We ran r²SCAN on monoclinic Zr<sub>2</sub>PtNiGe<sub>4</sub> (Pm, No. 6) and found that its density of states within about 0.4 eV of the Fermi level is 0.418 states/eV per atom.